Calculations on Ge3Si3N8 [No. 146] with SCAN+rVV10 (remark: doubtful) yield a hole effective mass (harmonic mean over directions) of 1.458 m₀. Calculations on α-beryllium iodide [No. 72] with LDA yield a hole effective mass (harmonic mean over directions) of 2.221 m₀. With rev-vdW-DF2, we obtain for As2SeOBr2 [Pm] a hole effective mass (harmonic mean over directions) of 1.220 m₀. Calculations on Pb2B2SiO7 [No. 113] (on the lattice of Ca2B2SiO7) with GGA-PBEsol yield a hole effective mass (harmonic mean over directions) of 5.756 m₀. With mBEEF, we obtain for CuS2C2O6H6 [No. 2] (remark: doubtful) a hole effective mass (harmonic mean over directions) of 3.938 m₀. With MGGAC, we obtain for GaAlMg4O7 [No. 194] a hole effective mass (harmonic mean over directions) of 5.848 m₀. With rev-vdW-DF2, we obtain for tetrabromosilane [No. 217] (at 1 GPa) a hole effective mass (harmonic mean over directions) of 1.234 m₀. Calculations on Al4Ga4TeSe7 [No. 156] with rev-vdW-DF2 yield a hole effective mass (harmonic mean over directions) of 0.278 m₀. Calculations on C2F6Hg2O6S2 [No. 2] (at 3 GPa) with HSE06+D3(BJ) (remark: doubtful) yield a hole effective mass (harmonic mean over directions) of 5.996 m₀. With TASK, we obtain for Pt2ZrS6 [No. 12] a hole effective mass (harmonic mean over directions) of 1.788 m₀. Calculations on Zn2Ga3AlO8 [R-3m] (+5.4% shear strain between [1-100] and [0001]) with r²SCAN (remark: doubtful) yield a hole effective mass (harmonic mean over directions) of 1.421 m₀. Calculations on AlGa2ScN4 [No. 6] (+4.5% shear strain between [100] and [010]) with GLLB-SC (remark: doubtful) yield a hole effective mass (harmonic mean over directions) of 0.851 m₀. Calculations on yttrium tantalate [No. 115] with mBJ (remark: doubtful) yield a hole effective mass (harmonic mean over directions) of 1.532 m₀. Calculations on MgSrO4 [No. 5] (+1.5% biaxial strain in the (100) plane) with AM05 yield a hole effective mass (harmonic mean over directions) of 1.871 m₀. With rev-vdW-DF2, we obtain for carbon ditelluride [No. 136] a hole effective mass (harmonic mean over directions) of 0.447 m₀. Calculations on Zn2MgF6 [No. 162] with GGA-PBEsol yield a hole effective mass (harmonic mean over directions) of 2.147 m₀.